Computed values

CH3C(C)CH3(ads) on Mo(110)
functional: rev-vdW-DF2
shortest interfacial C–Mo bond, adsorbate C to surface Mo: 2.09 Å
maximum C–C bond distance in the adsorbate: 1.51 Å

SiMe3(NHSiMe3) adsorbed on bare β-Mo2N(001), molecular adsorbate, areal density 0.69 nm⁻²
functional: r²SCAN+rVV10
remark: the surface is metastable, as it has a lower form; at best metastable, as a reacted form is lower in r2SCAN+rVV10
closest bonding distance of adsorbate C to surface Mo: 2.67 Å
closest bonding distance of adsorbate N to surface Mo: 2.49 Å
closest bonding distance of adsorbate H to surface Mo: 2.12 Å
largest adsorption-induced change in Si-N bond length: 0.064 Å
largest adsorption-induced change in C-H bond length: 0.018 Å
largest adsorption-induced change in N-H bond length: 0.016 Å